1. low-density a-InGaZnO<sub>4</sub> (ρ = 5.53 g/cm³), O atom (bonded to 1 Ga and 2 Zn; to 2 Ga and 1 Zn without the defect; 1.65 Å from the defect) at an O vacancy (charge +2; the missing O was bonded to 1 In, 1 Ga and 1 Zn; nearest metals Ga at 1.8 Å, Zn at 1.8 Å, In at 2.2 Å, Zn at 2.8 Å and Zn at 3.3 Å): DFT (r2SCAN) (remark: such values missed their lab check; a learned potential made the glass) quadrupole coupling C_Q of ¹⁷O 5.77 MHz, field-gradient asymmetry η 0.08
2. a-In-Zn-O (cation ratio In:Zn = 2:1), O atom (bonded to 2 In and 1 Zn; 3.32 Å from the defect) at an O vacancy holding one H (charge -1; as H on metal; the missing O was bonded to 3 In; nearest metals In at 2.0 Å, In at 2.0 Å, In at 2.2 Å, In at 3.3 Å and In at 3.8 Å): LAK on r2SCAN geometries (remark: such values missed their lab check; a learned potential made the glass; the structure isn't a minimum in HSE06; it may ionize in a larger cell; metals trap two of the electrons, and in HSE06 such forms are almost never as stable as charge +1; includes a lasting rearrangement of the glass) quadrupole coupling C_Q of ¹⁷O 3.66 MHz
3. amorphous phase of In-Ga-Zn-O with 5:1:3 cation stoichiometry, O atom (bonded to 2 In and 2 Zn; 2.88 Å from the defect) at an O vacancy holding one H (charge -1; as H on metal; the missing O was bonded to 1 Ga and 2 Zn; nearest metals In at 1.6 Å, In at 1.8 Å, Zn at 1.9 Å, Zn at 3.5 Å and In at 3.6 Å): DFT (r2SCAN) (remark: such values missed their lab check; a learned potential made the glass; it may ionize in a larger cell; metals trap two of the electrons, and in HSE06 such forms are almost never as stable as charge +1) quadrupole coupling C_Q of ¹⁷O 1.92 MHz, field-gradient asymmetry η 0.30
4. amorphous phase of In-Ga-Zn-O with 1:1:4 cation stoichiometry, O atom (bonded to 1 In and 4 Zn; to 1 In and 3 Zn without the defect; 3.88 Å from the defect) at interstitial H (charge -1; as a hydroxyl; nearest metals Zn at 2.2 Å, Zn at 2.3 Å, In at 2.5 Å, Zn at 2.7 Å and Zn at 2.9 Å): DFT (r2SCAN) (remark: such values missed their lab check; a learned potential made the glass; metals trap two of the electrons, and in HSE06 such forms are almost never as stable as charge +1; includes a lasting rearrangement of the glass) quadrupole coupling C_Q of ¹⁷O 2.29 MHz, field-gradient asymmetry η 0.89
5. amorphous phase of In-Ga-Zn-O with 10:1:1 cation stoichiometry, O atom (bonded to 3 In and 1 Ga at 2.05 to 2.19 Å), defect-free, melt-quenched sample 3: HSE06 on r2SCAN geometries (remark: such values missed their lab check; a learned potential made the glass) quadrupole coupling C_Q of ¹⁷O -1.20 MHz
6. a-In-Ga-O (cation ratio In:Ga = 1:1), O atom (bonded to 2 In and 1 Ga; 2.53 Å from the defect) at an O vacancy (charge 0; the missing O was bonded to 2 In and 1 Ga; nearest metals Ga at 1.5 Å, In at 1.7 Å, In at 2.7 Å, Ga at 3.1 Å and Ga at 3.2 Å): LAK on r2SCAN geometries (remark: such values missed their lab check; a learned potential made the glass) quadrupole coupling C_Q of ¹⁷O 5.46 MHz
7. a-In<sub>2</sub>O<sub>3</sub>, O atom (bonded to 4 In at 2.11 to 2.36 Å), defect-free, melt-quenched sample 3: HSE06 on r2SCAN geometries (remark: such values missed their lab check; a learned potential made the glass) quadrupole coupling C_Q of ¹⁷O -2.21 MHz
8. amorphous phase of In-Ga-Zn-O with 1:2:1 cation stoichiometry, O atom (bonded to 1 In, 1 Ga and 1 Zn at 1.79 to 2.15 Å), defect-free, melt-quenched sample 2: HSE06 on r2SCAN geometries (remark: such values missed their lab check; a learned potential made the glass) quadrupole coupling C_Q of ¹⁷O 5.83 MHz
9. a-Ga-Zn-O (cation ratio Ga:Zn = 1:2), O atom (bonded to 1 Ga and 2 Zn; 3.21 Å from the defect) at an O vacancy (charge +2; the missing O was bonded to 1 Ga and 2 Zn; nearest metals Zn at 2.5 Å, Zn at 2.5 Å, Ga at 2.9 Å, Ga at 3.1 Å and Ga at 3.4 Å): LAK on r2SCAN geometries (remark: such values missed their lab check; a learned potential made the glass; includes a lasting rearrangement of the glass) quadrupole coupling C_Q of ¹⁷O -4.54 MHz
10. amorphous phase of In-Ga-Zn-O with 2:2:1 cation stoichiometry, O atom (bonded to 2 In, 1 Ga and 1 Zn at 1.91 to 2.30 Å), defect-free, melt-quenched sample 2: HSE06 on r2SCAN geometries (remark: such values missed their lab check; a learned potential made the glass) quadrupole coupling C_Q of ¹⁷O -4.42 MHz
11. a-In-Zn-O (cation ratio In:Zn = 1:2), O atom (bonded to 1 In and 3 Zn; 3.34 Å from the defect) at an O vacancy holding two H (charge +2; as one H on metal and a hydroxyl; the missing O was bonded to 2 In and 2 Zn; nearest metals Zn at 2.0 Å, In at 2.1 Å, In at 2.6 Å, Zn at 3.0 Å and Zn at 3.0 Å): DFT (r2SCAN) (remark: such values missed their lab check; a learned potential made the glass) quadrupole coupling C_Q of ¹⁷O -2.75 MHz, field-gradient asymmetry η 0.49
12. a-In-Zn-O (cation ratio In:Zn = 1:5), O atom (of a hydroxyl; neighbours Zn at 1.98 Å (which has 3 O), Zn at 2.06 Å (5 O), In at 2.27 Å (7 O); H at 0.972 Å; 0.97 Å from the defect) at interstitial H (charge -1; as a hydroxyl; nearest metals Zn at 2.4 Å, Zn at 2.5 Å, Zn at 2.5 Å, Zn at 2.5 Å and Zn at 2.6 Å): LAK on r2SCAN geometries (remark: such values missed their lab check; a learned potential made the glass; it may ionize in a larger cell; metals trap two of the electrons, and in HSE06 such forms are almost never as stable as charge +1) quadrupole coupling C_Q of ¹⁷O -7.00 MHz, field-gradient asymmetry η 0.24
13. amorphous In-Ga-Zn oxide (In:Ga:Zn = 4:1:1), O atom (bonded to 2 In and 1 Zn; 3.98 Å from the defect) at an O vacancy holding one H (charge +1; as H on metal; the missing O was bonded to 4 In; nearest metals In at 2.0 Å, In at 2.3 Å, In at 2.6 Å, In at 2.6 Å and In at 3.5 Å): HSE06 on r2SCAN geometries (remark: such values missed their lab check; a learned potential made the glass) quadrupole coupling C_Q of ¹⁷O 5.96 MHz
14. amorphous In-Ga-Zn oxide (In:Ga:Zn = 2:1:1), O atom (bonded to 4 In at 2.13 to 2.40 Å), defect-free, quenched sample 7: LAK on r2SCAN geometries (remark: such values missed their lab check; a learned potential made the glass) quadrupole coupling C_Q of ¹⁷O 1.17 MHz
15. amorphous In-Ga-Zn oxide (In:Ga:Zn = 3:1:1), O atom (bonded to 2 In and 1 Ga at 1.88 to 2.15 Å) (the higher in coupling of 2 such), defect-free, quenched sample 4: LAK on r2SCAN geometries (remark: such values missed their lab check; a learned potential made the glass) quadrupole coupling C_Q of ¹⁷O 3.13 MHz
16. a-Ga-Zn-O (cation ratio Ga:Zn = 2:1), O atom (bonded to 2 Ga and 1 Zn at 1.87 to 1.93 Å), defect-free, melt-quenched sample 1: r2SCAN with semicore states (remark: such values missed their lab check; a learned potential made the glass) quadrupole coupling C_Q of ¹⁷O 5.18 MHz
17. a-In-Zn-O (cation ratio In:Zn = 1:1), O atom (bonded to 1 In and 3 Zn; 3.82 Å from the defect) at interstitial H (charge +1; as a hydroxyl; nearest metals Zn at 2.2 Å, Zn at 2.4 Å, Zn at 2.5 Å, In at 2.6 Å and In at 2.7 Å): DFT (r2SCAN) (remark: such values missed their lab check; a learned potential made the glass; includes a lasting rearrangement of the glass) quadrupole coupling C_Q of ¹⁷O 2.99 MHz, field-gradient asymmetry η 0.05
18. a-Ga-Zn-O (cation ratio Ga:Zn = 5:1), O atom (bonded to 2 Ga and 1 Zn at 1.85 to 2.00 Å), defect-free, melt-quenched sample 1: DFT (r2SCAN) (remark: such values missed their lab check; a learned potential made the glass) quadrupole coupling C_Q of ¹⁷O 5.28 MHz, field-gradient asymmetry η 0.77
19. a-In-Zn-O (cation ratio In:Zn = 1:3), O atom (bonded to 1 In and 3 Zn at 1.88 to 2.21 Å), defect-free, melt-quenched sample 3: r2SCAN with semicore states (remark: such values missed their lab check; a learned potential made the glass) quadrupole coupling C_Q of ¹⁷O -2.81 MHz
20. amorphous phase of In-Ga-Zn-O with 2:1:2 cation stoichiometry, O atom (of a hydroxyl; neighbours Zn at 2.01 Å (which has 5 O), In at 2.25 Å (4 O); H at 0.981 Å; 0.98 Å from the defect) at interstitial H (charge -1; as a hydroxyl; nearest metals Zn at 2.4 Å, Zn at 2.4 Å, Zn at 2.6 Å, In at 2.9 Å and In at 3.0 Å): HSE06 on r2SCAN geometries (remark: such values missed their lab check; a learned potential made the glass; it may ionize in a larger cell; metals trap two of the electrons, and in HSE06 such forms are almost never as stable as charge +1; includes a lasting rearrangement of the glass; the sign means little, as η is near 1) quadrupole coupling C_Q of ¹⁷O 5.85 MHz, field-gradient asymmetry η 0.99
21. amorphous phase of In-Ga-Zn-O with 4:2:3 cation stoichiometry, O atom (bonded to 1 In, 2 Ga and 1 Zn; to 1 In and 2 Ga without the defect; 3.68 Å from the defect) at interstitial H (charge -1; as a hydroxyl; nearest metals Ga at 2.4 Å, Zn at 2.6 Å, Zn at 2.8 Å, In at 2.9 Å and Ga at 3.0 Å): LAK on r2SCAN geometries (remark: such values missed their lab check; a learned potential made the glass; metals trap two of the electrons, and in HSE06 such forms are almost never as stable as charge +1) quadrupole coupling C_Q of ¹⁷O 2.40 MHz
22. a-In-Ga-O (cation ratio In:Ga = 1:2), O atom (bonded to 1 In and 2 Ga; 2.76 Å from the defect) at interstitial H (charge -1; as H on metal; nearest metals Ga at 1.5 Å, In at 3.0 Å, In at 3.0 Å, Ga at 3.1 Å and Ga at 3.2 Å): HSE06 on r2SCAN geometries (remark: such values missed their lab check; a learned potential made the glass; usually not the lowest form at this charge) quadrupole coupling C_Q of ¹⁷O 4.72 MHz
23. amorphous phase of In-Ga-Zn-O with 3:1:2 cation stoichiometry, O atom (bonded to 2 Ga and 1 Zn; 3.40 Å from the defect) at interstitial H (charge -1; as H on metal; nearest metals Zn at 1.8 Å, In at 1.9 Å, In at 2.8 Å, Zn at 3.1 Å and Ga at 3.3 Å): LAK on r2SCAN geometries (remark: such values missed their lab check; a learned potential made the glass; usually not the lowest form at this charge) quadrupole coupling C_Q of ¹⁷O 4.94 MHz
24. amorphous phase of In-Ga-Zn-O with 1:3:2 cation stoichiometry, O atom (bonded to 1 In, 1 Ga and 2 Zn; 3.17 Å from the defect) at interstitial H (charge +1; as a hydroxyl; nearest metals Zn at 2.4 Å, In at 2.4 Å, Zn at 2.5 Å, Zn at 2.7 Å and Zn at 2.7 Å): HSE06 on r2SCAN geometries (remark: such values missed their lab check; a learned potential made the glass) quadrupole coupling C_Q of ¹⁷O -3.98 MHz